Computed values

[r2SCAN meta-GGA] spinel MgY2Te4: volume = 35.2 Å³ per atom
[r2SCAN meta-GGA] RbC4O4N3H2 [P-1, No. 2]: volume = 12.1 Å³ per atom
[HSE06 hybrid DFT] In6Mg2BaO12 [P-6, No. 174]: volume = 12.4 Å³ per atom
[r2SCAN+rVV10] NaGe3SbTe5 [R3m]: volume = 28.4 Å³ per atom
[r2SCAN meta-GGA] Nb3WMo6 [P21/m]: volume = 16.3 Å³ per atom
[r2SCAN meta-GGA] Ni48SiB15 [Cm], no spin: volume = 9.3 Å³ per atom
[r2SCAN+rVV10] In3AsO7 [Cmcm, No. 63]: volume = 11.3 Å³ per atom
[r2SCAN meta-GGA] CoMg3Sc2 [P4/mmm, No. 123]: volume = 20.5 Å³ per atom
[r2SCAN+rVV10] Ag3SrAs2 [C2/m, No. 12]: volume = 21.1 Å³ per atom
[r2SCAN+rVV10] InGeTe3 [R-3, No. 148]: volume = 31.8 Å³ per atom
[optB86b-vdW] Ga8P8TeSe31 [P1]: volume = 27.7 Å³ per atom
[r2SCAN+rVV10] Zn4Cu4Sr3 [Immm, No. 71]: volume = 20.0 Å³ per atom
[r2SCAN+rVV10] BiNaRb2Se4 [I-42m, No. 121]: volume = 31.6 Å³ per atom
[r2SCAN+rVV10] LiNa3TeO5 [P-1, No. 2]: volume = 11.5 Å³ per atom
[r2SCAN meta-GGA] Ir4Mn [I4/m, No. 87]: volume = 14.0 Å³ per atom
[r2SCAN+U] Al2WO6 [P-31m]: volume = 9.3 Å³ per atom